First-principles data

1. SbAs3Se6 (P21/m), (10-1)-oriented surface, outermost layer Se, subsurface Sb, Se and AsSe, from the bulk band edges: HSE06 E_vac − E_CBM 4.2 eV
2. HfZr2Si2 (P4/mbm), (201)-oriented surface, outermost layer Si, subsurface Zr: r²SCAN displacement of surface silicon atoms away from the middle of the slab 0.00 Å
3. Ca2PdAuAs2 (P-6m2), (0001)-oriented surface, outermost layer Ca, subsurface PdAs: r²SCAN electron work function 2.9 eV
4. Ag2ZnGeTe4 (I-4), (112)-oriented surface, outermost layer half a layer of Te, subsurface 2 Te and Ag2ZnGe and, on the other side, outermost layer half a layer of Te, subsurface Ag2ZnGe: r²SCAN+rVV10 mean E_surf 0.53 J m⁻², directionally averaged mean tensile surface stress f -0.1 N/m
5. TiNb2O7 (Cm): r²SCAN heat of formation -3.0 eV per atom
6. Sr3Ag4Sb4 (Immm), (011)-oriented surface, outermost layer SrAg, subsurface Sb: r²SCAN+rVV10 displacement of surface silver atoms away from the middle of the slab -0.54 Å, displacement of surface strontium atoms away from the middle of the slab 0.03 Å
7. Ba2BiSbO6 (R-3), Sn dopant on a Bi site: r²SCAN with HSE06 band edges (1+/1−) defect level above the top of the valence band 2.24 eV, (1+/1−) defect level below the bottom of the conduction band 0.63 eV
8. LiCaUF8 (I-4), (101)-oriented surface, outermost layer F, subsurface Li, from the bulk band edges: HSE06 E_vac − E_CBM 5.9 eV